Crystal	Space group	Method	ρ × λ (worst axis) [×10⁻¹⁶ Ω m²]	Transport spin polarization Pt [%]
Sr2Ni3RhGe4	P-4m2	r²SCAN	34.4	8